First-principles data

We ran DFT-LDA on TiMo5AlAg (space group Pmm2) and found that its density of states within about 0.2 eV of the Fermi level is 0.955 states/eV per atom.

When Hg4SSe2Te (space group P4/mmm) (at the lattice parameters of Pb4SSe2Te) is calculated with revTPSS, the density of states within about 0.2 eV of the Fermi level is 0.717 states/eV per atom.

When Pt2SSe3 (space group Cm) (at a pressure of 4 GPa) is calculated with HSE06+D3(BJ), the density of states within about 0.2 eV of the Fermi level is 0.104 states/eV per atom.

We ran DFT-LDA on BaCu2Ga (space group R-3m) and found that its density of states within about 0.2 eV of the Fermi level is 0.520 states/eV per atom and its mean Fermi velocity is 5.605 10⁵ m/s.

We ran r2SCAN meta-GGA on Pb4CGe3 (space group Amm2) (remark: doubtful) and found that its density of states within about 0.2 eV of the Fermi level is 0.294 states/eV per atom.

We ran optB88-vdW on manganese monosilicide (space group Pm-3m) and found that its density of states within about 0.2 eV of the Fermi level is 1.022 states/eV per atom and its mean Fermi velocity is 3.809 10⁵ m/s.

We ran PBEsol+SOC on Zn8AgAu (space group P2/m) (at the lattice parameters of Ni8AgAu) and found that its density of states within about 0.2 eV of the Fermi level is 0.256 states/eV per atom.

When Ir3Ga2B (space group Pmm2) is calculated with GGA-PBEsol, the density of states within about 0.2 eV of the Fermi level is 0.291 states/eV per atom, the shear modulus (Hill average) is 91.28 GPa, the Young's modulus (Hill average) is 244.6 GPa, the Drude plasma energy (mean over directions) is 5.201 eV, the resistivity times mean free path, ρλ (mean over directions) is 13.59 10⁻¹⁶ Ω m² and the Poisson's ratio (Hill average) is 0.340.

When MgHfRuAu (space group F-43m) (at the lattice parameters of MgHfRuRh) is calculated with r2SCAN meta-GGA, the density of states within about 0.2 eV of the Fermi level is 0.492 states/eV per atom, the mean Fermi velocity is 5.963 10⁵ m/s, the Drude plasma energy (mean over directions) is 5.630 eV and the resistivity times mean free path, ρλ (mean over directions) is 10.29 10⁻¹⁶ Ω m².

When Zr2InAlC (space group P4/mmm) is calculated with GGA-PBEsol, the density of states within about 0.2 eV of the Fermi level is 0.637 states/eV per atom, the Drude plasma energy (mean over directions) is 4.667 eV, the Drude plasma energy (in the basal plane) is 4.683 eV, the Drude plasma energy (along c) is 4.635 eV, the resistivity times mean free path, ρλ (mean over directions) is 11.38 10⁻¹⁶ Ω m² and the resistivity times mean free path, ρλ (in the basal plane) is 12.06 10⁻¹⁶ Ω m².

We ran MS1 on TaFePtPd (space group I-4m2) (-1% biaxial strain parallel to (001)) and found that its density of states within about 0.2 eV of the Fermi level is 0.450 states/eV per atom, its mean Fermi velocity is 4.146 10⁵ m/s, its spin polarisation near the Fermi level is -30.15 %, its largest spin moment on one atom is 2.208 μB, its energy relative to the unstrained cell is 3.565 meV/atom and its mean in-plane stress, positive in tension is -3.897 GPa.

When InGa2N2As (space group Imm2) is calculated with GGA-PBEsol, the density of states within about 0.2 eV of the Fermi level is 0.160 states/eV per atom, the shear modulus (Hill average) is 38.60 GPa, the Young's modulus (Hill average) is 104.1 GPa, the Poisson's ratio (Hill average) is 0.349, the Vickers hardness (empirical estimate) is 5.828 GPa and the longitudinal speed of sound in a polycrystal is 5.171 km/s.